First-principles data

Task: estimate the r2SCAN+rVV10 result for AlZn$_{15}$ [P$\bar{6}$m2, No. 187].
Answer: formation energy 0.01 eV per atom

Q: What does DFT (r2SCAN) give for RuHf$_{29}$N$_{40}$ [C2/m, No. 12]?
A: The formation energy is -1.79 eV per atom.

Task: estimate the DFT (r2SCAN) result for AgLaSrTe$_3$ [Pnma, No. 62].
Answer: formation energy -1.50 eV per atom

Task: estimate the DFT (r2SCAN) result for FeMn$_4$BaGe$_2$Sb [P4/mmm, No. 123].
Answer: formation energy -0.34 eV per atom

Q: What does r2SCAN+rVV10 give for La$_6$Cs$_3$Sb$_3$TeS$_5$ [P31m, No. 157]?
A: The formation energy is -1.90 eV per atom.

Task: estimate the DFT-PBEsol result for Cr3Ir2Au2 [I4/mmm].
Answer: formation energy -0.04 eV per atom

Task: estimate the DFT (r2SCAN) result for ZnGeBr$_6$ [C2/c, No. 15].
Answer: formation energy -0.81 eV per atom

Task: estimate the r2SCAN+rVV10 result for Ca$_4$P$_2$O [I$\bar{4}$2d, No. 122].
Answer: formation energy -1.71 eV per atom

Task: estimate the DFT (r2SCAN) result for ReSc$_2$Si$_2$ [P4/mbm, No. 127].
Answer: formation energy -0.76 eV per atom

Q: What does DFT (r2SCAN) give for Pt$_8$Ru$_8$VSc$_{15}$ [F$\bar{4}$3m, No. 216]?
A: The formation energy is -0.97 eV per atom.

Task: estimate the DFT (r2SCAN) result for VRb$_2$PN$_4$ [F$\bar{4}$3m, No. 216].
Answer: formation energy -0.86 eV per atom

Q: What does r2SCAN+D4 give for Li$_3$Cu(C$_6$H$_4$O$_3$N)$_4$·4H$_2$O [P1, No. 1]?
A: The formation energy is -0.52 eV per atom.

Task: estimate the r2SCAN+rVV10 result for Bi$_2$YO$_6$ [I4/mmm, No. 139].
Answer: formation energy -1.78 eV per atom

Q: What does r2SCAN+rVV10 give for Sn$_4$Sr$_3$Se [I4/mcm, No. 140]?
A: The formation energy is -1.07 eV per atom.

Task: estimate the hybrid DFT (HSE06) result for GaInTe$_3$ [Cc, No. 9].
Answer: formation energy -0.43 eV per atom

Q: What does DFT (r2SCAN) give for SnZnMgO$_4$ [P4$_1$22, No. 91]?
A: The formation energy is -2.14 eV per atom.